DFT results

Q: What does DFT-r2SCAN give for amorphous Y2O3 with one added Mo atom (lowest-energy site per supercell, averaged over supercells) (remark: not checked against measurements; a learned potential made the glass)?
A: The E(6+/5+) - E_VBM is 1.24 eV, the E(5+/4+) - E_VBM is 1.31 eV and the E(4+/3+) - E_VBM is 2.10 eV.